Cr2 In1 O8 Rb1 (No. 12) was studied in DFT (r2SCAN), where its electron density of states mass equals 6.1 m_e, its effective density of conduction states at 300 K equals 3.8e+20 per cm³, its distance to the next conduction band equals 0.27 eV, its hole mass equals 4.2 m_e, its hole density of states mass equals 7.2 m_e and its effective density of valence states at 300 K equals 4.8e+20 per cm³.
C24H20Cd2Cl2N12O2 (No. 2) was studied in r2SCAN+rVV10, where its field gradient Vzz (Cd) equals 5.34 ×10²¹ V/m², its field gradient's asymmetry (Cd) equals 0.52, its field gradient Vzz (O) equals -15.1 ×10²¹ V/m², its field gradient's asymmetry (O) equals 0.82, its quadrupole coupling size (O) equals 9.35 MHz and its highest NQR line (O) equals 2.55 MHz.